Calculated properties

Al(Me-amd)(CH3)2 adsorbed on Ru(10-15), Me-amd: N,N'-dimethylacetamidinate / r²SCAN+rVV10//rev-vdW-DF2 (remark: the same calculation in rev-vdW-DF2 missed its lab check on binding energies; some starts fell apart, so it may be short-lived) / harmonic free energy of adsorption at 10 Pa (200 °C): -1.90 eV / harmonic free energy of adsorption at 10 Pa (300 °C): -1.54 eV / harmonic free energy of adsorption at 10 Pa (400 °C): -1.19 eV
CHCCHCHCCH on the (110) surface of tungsten / RPBE//rev-vdW-DF2 (remark: the same calculation in rev-vdW-DF2 missed its lab check on binding energies) / harmonic free energy of adsorption at 10 Pa (200 °C): -5.45 eV / harmonic free energy of adsorption at 10 Pa (300 °C): -5.11 eV / harmonic free energy of adsorption at 10 Pa (400 °C): -4.77 eV
AlI on the mixed aluminum/rhodium-terminated RhAl (110) surface / rev-vdW-DF2 (remark: this method missed its lab check on binding energies) / harmonic free energy of adsorption at 10 Pa (200 °C): -1.86 eV / harmonic free energy of adsorption at 10 Pa (300 °C): -1.61 eV / harmonic free energy of adsorption at 10 Pa (400 °C): -1.36 eV
BH<sub>2</sub>Cl on the (111) surface of molybdenum / RPBE//rev-vdW-DF2 (remark: the same calculation in rev-vdW-DF2 missed its lab check on binding energies; some starts fell apart, so it may be short-lived) / harmonic free energy of adsorption at 10 Pa (200 °C): -0.63 eV / harmonic free energy of adsorption at 10 Pa (300 °C): -0.38 eV / harmonic free energy of adsorption at 10 Pa (400 °C): -0.13 eV
surface-bound SiH<sub>2</sub>I<sub>2</sub> on silicon-terminated Mo<sub>3</sub>Si(110) / r²SCAN+rVV10//rev-vdW-DF2 (remark: the same calculation in rev-vdW-DF2 missed its lab check on binding energies; some starts fell apart, so it may be short-lived) / harmonic free energy of adsorption at 10 Pa (200 °C): -0.64 eV / harmonic free energy of adsorption at 10 Pa (300 °C): -0.36 eV / harmonic free energy of adsorption at 10 Pa (400 °C): -0.09 eV
SiI<sub>4</sub> on Ru/Si-terminated RuSi(110) (CsCl prototype) / rev-vdW-DF2 (remark: this method missed its lab check on binding energies; a pose with a barely broken bond is lower; some starts fell apart, so it may be short-lived) / harmonic free energy of adsorption at 10 Pa (200 °C): -0.03 eV / harmonic free energy of adsorption at 10 Pa (300 °C): 0.23 eV / harmonic free energy of adsorption at 10 Pa (400 °C): 0.49 eV
SiCl2F2 adsorbed on Si-terminated IrSi(011) (axes b < a < c) / r²SCAN+rVV10//rev-vdW-DF2 (remark: the same calculation in rev-vdW-DF2 missed its lab check on binding energies) / harmonic free energy of adsorption at 10 Pa (200 °C): 0.74 eV / harmonic free energy of adsorption at 10 Pa (300 °C): 0.98 eV / harmonic free energy of adsorption at 10 Pa (400 °C): 1.21 eV
CH<sub>2</sub>CCHCCH(ads) on PtSi(011) (b < a < c setting) with outermost Si layer / rev-vdW-DF2 (remark: this method missed its lab check on binding energies) / harmonic free energy of adsorption at 10 Pa (200 °C): -1.84 eV / harmonic free energy of adsorption at 10 Pa (300 °C): -1.54 eV / harmonic free energy of adsorption at 10 Pa (400 °C): -1.25 eV